Simulation summary

| formula | system | functional | remark | result |
|---|---|---|---|---|
| low-density amorphous structure of InGaZnO4 at 5.53 grams per cubic centimetre | O atom (bonded to 2 In and 2 Zn; 2.64 Å from the defect) at an O vacancy (charge +2; the missing O was bonded to 3 In and 1 Ga; nearest metals Ga at 2.1 Å, In at 2.4 Å, In at 2.4 Å, In at 2.6 Å and In at 3.1 Å) | r2SCAN meta-GGA | such values missed their lab check; a learned potential made the glass; the sign means little, as η is near 1 | ¹⁷O C_Q 1.86 MHz; electric-field-gradient (EFG) asymmetry η 0.99 |
| SiO2 (amorphous, dried, strained and exposed Si, free OH: 1.4/nm²) | surface Si atom (bonded to 4 O, and to N of the adsorbate; 1.5 Å below the adsorbate-free surface's top heavy atom) beside intact adsorbed pyridine, adsorbate coverage of 0.69 per nm² | HSE06 ΔSCF on r2SCAN+rVV10 geometries | its lab check passed, but had no case like this; one small patch, and a learned potential made the glass; the surface is metastable, as it has a lower form | Si 2p3/2 BE (vs. E_vac of the adsorbate-free surface, one-point calibration to experiment) 109.18 eV; Si 2p3/2 CLS relative to the substrate component 0.32 eV |
| a-HfO2 with an OH site density of 6.7 sites/nm² | reaction O-H* + Hf(NEtMe)4 → O-Hf(NEtMe)3* + HNEtMe (Hf(NEtMe)4 = tetrakis(ethylmethylamido)hafnium) at a full inhibitor layer of trimethoxy(propyl)silane (bound by Si(nPr)(OMe)3 + H* → SiC5H13O2* + CH4O; 2.5 per nm²), less one molecule per cell,, surface cell area 1.19 nm² | r2SCAN+rVV10 | one patch of a glass that a learned potential made | net Bader charge of the reacting O atom at the TS -1.32 e; net Bader charge of the reacting H atom at the TS 0.55 e; net Bader charge of the reacting Hf atom at the TS 2.50 e; net Bader charge of the reacting N atom at the TS -1.24 e |